DFT results

Calculations on the bond scission of adsorbed CF3CHO that gives CF3CO* and H* on ruthenium (0001) with harmonic transition-state theory on RPBE//rev-vdW-DF2 yield a log10 of the forward rate constant in s⁻¹ (200 °C) of 12.5, a log10 of the forward rate constant in s⁻¹ (300 °C) of 12.7, a log10 of the forward rate constant in s⁻¹ (400 °C) of 12.8, a log10 of the backward rate constant in s⁻¹ (300 °C, per site at unit coverages) of 8.0 and a log10 of the reaction probability per collision from the gas (300 °C) of -2.2.
Calculations on an isolated pair of neutral Sb and Cs atoms (lowest electronic state found, classical scattering by the repulsive part of the potential, by centre-of-mass energy) with scalar-relativistic PBE0 (remark: not checked against measurements) yield a momentum-transfer cross section (at 100 eV) of 6.27 Å², a momentum-transfer cross section (at 300 eV) of 3.89 Å², a momentum-transfer cross section (at 1000 eV) of 2.16 Å² and a momentum-transfer cross section (at 3000 eV) of 1.14 Å².
With harmonic transition-state theory on r2SCAN+rVV10//rev-vdW-DF2, we obtain for TiCl4(ads) → TiCl3(ads) + Cl(ads) on Al-terminated γ-TiAl(110) (remark: the same calculation in rev-vdW-DF2 missed its lab check on barriers; the slab's lower magnetic state isn't used) a log10 of the forward rate constant in s⁻¹ (200 °C) of 6.4, a log10 of the forward rate constant in s⁻¹ (300 °C) of 7.7, a log10 of the forward rate constant in s⁻¹ (400 °C) of 8.5 and a log10 of the reaction probability per collision from the gas (300 °C) of 0.0.
With r2SCAN+rVV10, we obtain for the reaction Si-C + H2 → Si-H + H-C of one molecule with one Si-C bond in OSG network (SiCOH) of composition Si32C16O48H32 whose bridging units are 25% CH2 (at one 1.86 Å bond picked as typical, with the attacked Si bonded to 2 O and 2 C, and the leaving C to 2 H and 2 Si at angles of 107°, 110° and 115° to the bond, in the product) (remark: the glass is a bond-switching model) a Bader charge of the attacked Si of 3.03 e, a Bader charge of the leaving C of -0.70 e, a Bader charge of the molecule's attacking H of -0.67 e and a Bader charge of the transferred H of 0.01 e.
With r2SCAN+rVV10, we obtain for rocksalt MgO ((111) film clamped to the lattice of TiN, space group R-3m) (remark: not checked against measurements; functionals give different space groups) a strain energy relative to the stress-free cell of 3.9 meV per formula unit, a mean in-plane stress (positive if tensile) of 3.7 GPa and an imposed biaxial strain (positive if tensile) of 0.89 %.
With RPBE//rev-vdW-DF2, we obtain for MeCp-precovered Ir(111) (1.9 ligands/nm²) with adsorbed HCO (1.61 nm² cell) (remark: the same calculation in rev-vdW-DF2 missed its lab check on clean surfaces; the clean surface's cell may differ in width) a change in adsorption energy from the clean surface (positive if weaker) of 0.18 eV.
With PBE0-D3(BJ)//ωB97X-D3(BJ), we obtain for the gas-phase dissociative electron attachment e⁻ + SnEtCl2 → SnCl2⁻ + C2H5 (remark: not checked against measurements) a thermochemical threshold energy at 0 K of -0.73 eV.
Calculations on a Cr-on-Ga substitution in β-Ga2O3 (space group No. 12) (in its lowest form at each charge) with DD-r2SCAN (remark: the supercell may bias an open shell's anisotropy; not checked against measurements) yield a slope of the formation energy with tensile biaxial strain in the (001) plane (charge 0) of -8 meV/% and a slope of the formation energy with tensile strain under uniaxial stress along [100] (charge 0) of -3 meV/%.
Calculations on cyclo[CH2CH2CH2CHCH] adsorbed on Si-terminated CoSi2(111) with rev-vdW-DF2 yield a shortest bond from adsorbate C to surface Si of 1.98 Å and a longest C-C bond length within the adsorbate of 1.60 Å.
Calculations on the Σ3 (111)[1-10] symmetric tilt grain boundary in L12 Al3Sc with DFT-r2SCAN (remark: not checked against measurements) yield a grain boundary energy of 0.066 J/m² and an excess volume per area of -0.05 Å.
With scalar-relativistic r2SCAN, we obtain for a single gas-phase pair of neutral Sn and Tl atoms (lowest electronic state found, spin-unrestricted) (remark: spin-contaminated, so the true ground state's may differ) a net number of unpaired spins (0.6 Å apart) of 1.
Calculations on surface decomposition of CH3NH2* to CH2NH2* + H* on the Si termination of tetragonal-phase MoSi2(112) with harmonic transition-state theory on optB88-vdW//rev-vdW-DF2 (remark: the same calculation in rev-vdW-DF2 missed its lab check on barriers; the barrier may be too low, as DFT didn't follow the whole path) yield a log10 of the forward rate constant in s⁻¹ (200 °C) of -2.8, a log10 of the forward rate constant in s⁻¹ (300 °C) of 0.0, a log10 of the forward rate constant in s⁻¹ (400 °C) of 2.0, a log10 of the backward rate constant in s⁻¹ (300 °C, per site at unit coverages) of 0.1 and a log10 of the reaction probability per collision from the gas (300 °C) of -6.4.